{"formula": "Mg2CdCl6", "sg": "P-31m, trigonal", "xc": "vdW-DF-C09", "electron effective mass [electron masses]": 0.46}